DFT results

| formula | system | theory | remark | result |
|---|---|---|---|---|
| methylated a-SiO2 representing SiOCH, with surface densities of 2.8 nm⁻² for Si-CH3 and 1.4 nm⁻² for OH | reaction O-H* + Co(iPr-amd)2 → O-Co(iPr-amd)* + HiPr-amd (Co(iPr-amd)2 = bis(N,N'-diisopropylacetamidinato)cobalt) at a full inhibitor layer of (dimethylamino)trimethylsilane (bound by SiMe3(NMe2) + H* → SiC3H9* + C2H7N; 0.7 per nm²), A = 1.45 nm² per cell | rev-vdW-DF2//r2SCAN+rVV10 | not checked against measurements; one patch of a glass that a learned potential made; the slab may have a lower form | ΔE, separated reactants → separated products 0.37 eV |
| amorphous HfO2 with 6.7 × 10¹⁴ F atoms/cm² | reaction F* + Hf(MeCp)2Me(OMe) → Me* + Hf(MeCp)2F(OMe) (Hf(MeCp)2Me(OMe) = methoxo(methyl)bis(methylcyclopentadienyl)hafnium), A = 1.19 nm² per cell | HSE06-D3(BJ)//r2SCAN+rVV10 | not checked against measurements; one patch of a glass that a learned potential made; the slab has a lower form | adsorbed-product state energy with respect to the isolated reactants -1.35 eV; ΔE, separated reactants → separated products 0.13 eV; gaseous product desorption energy 1.48 eV |
| Ru (0001), bare | reaction RuO4 → RuO3* + O* at a full inhibitor layer of (dimethylamino)dimethyl(octyl)silane (bound by SiMe2(nOct)(NMe2) → SiC12H28N* + ½ H2; 1.9 per nm²), less one molecule per cell,, A = 1.57 nm² per cell | optB88-vdW//r2SCAN+rVV10 | not checked against measurements; its electronic state is in doubt; the reference layer relaxed to a lower form | adsorbed-product state energy with respect to the isolated reactants -5.10 eV |
| hydrogen-terminated silicon (110) surface with one H atom on each topmost Si | reaction Si-H* + Hf(NEtMe)4 → Si-NEtMe* + HfH(NEtMe)3 (Hf(NEtMe)4 = tetrakis(ethylmethylamido)hafnium), A = 1.25 nm² per cell | r2SCAN+rVV10 | not checked against measurements | ΔE, separated reactants → separated products 0.67 eV |